DFT results

NbBe4B [P-6m2], spin-unpolarized by r²SCAN → formation enthalpy -0.20 eV atom⁻¹
LaScAs2 [R-3m] by GGA-PBE → formation enthalpy -1.43 eV atom⁻¹
Ti4VN5 [I4/mmm] by r²SCAN → formation enthalpy -1.81 eV atom⁻¹
Ba2ReO4 [I4/mmm] by r²SCAN → formation enthalpy -2.50 eV atom⁻¹
RbAlSb2 [P42/mnm] by r2SCAN+rVV10 → formation enthalpy -0.42 eV atom⁻¹
Ni9O10 [P-1] by r2SCAN+U → formation enthalpy -1.14 eV atom⁻¹
LiAuIn2Se4 [C2/m] by r2SCAN+rVV10 → formation enthalpy -0.67 eV atom⁻¹
NeVOF2 [P4mm] by r²SCAN → formation enthalpy -2.36 eV atom⁻¹
titanium monosilicide [P4/mmm] by r²SCAN → formation enthalpy -0.52 eV atom⁻¹ [expt.: TiSi (orthorhombic, Pnma): formation enthalpy -39.2 kcal/mol]
BiAu3S3 [P-3m1] by r2SCAN+D4 → formation enthalpy -0.07 eV atom⁻¹
CsZn4SbP2 [R-3m] by r²SCAN → formation enthalpy -0.32 eV atom⁻¹
La2Hf2N7 [C2/m] by r²SCAN → formation enthalpy -1.09 eV atom⁻¹
KLiB2O3F2 [R32] by HSE → formation enthalpy -2.67 eV atom⁻¹
NaMn2O3(OH) [Cmc21] by r2SCAN+U+rVV10 → formation enthalpy -1.84 eV atom⁻¹
Pt2OI2 [I41/amd] by GGA-PBE → formation enthalpy -0.02 eV atom⁻¹
Na6CoO4 [P63mc] by r²SCAN → formation enthalpy -1.35 eV atom⁻¹